First-principles data

AlFeO3 (space group R32) was studied in rigid-ion Morse (force field), where its bulk elastic modulus equals 253 GPa.

Within PBEsol, bct Sn (space group I4/mmm) is found to have a single-crystal elastic constant C44 of 23.76 GPa.